Within r2SCAN+rVV10, SiMe3(OH) adsorbed on bare monoclinic HfO2(-111) (molecularly adsorbed at 0.76 per nm²) (remark: at best metastable, as a reacted form is lower in r2SCAN+rVV10) is found to have a shortest bond from adsorbate O to surface Hf of 2.25 Å, a shortest H-bond donated by the adsorbate (O–H···O, H···acceptor distance) of 1.76 Å, a largest change in oxygen-hydrogen bond length on adsorption of 0.048 Å, a largest change in silicon-oxygen bond length on adsorption of 0.030 Å and a largest change in silicon-carbon bond length on adsorption of -0.014 Å.